DFT results

- baddeleyite (ZrO2), gallium-fluorine pair (GaZr–FO), charge -1, spin 1/2, on the O site with 3 Zr at a mean 2.09 Å, about C1 symmetry, nucleus: Zr with 7 O at 2.03 to 2.30 Å, 3.44 Å from the atom with the most spin: DD-PBE0 on HSE06 geometries (remark: this charge is never the stable one; the isotropic part lacks core polarization) axial ⁹¹Zr hyperfine coupling b (A∥ = a + 2b) 0.51 MHz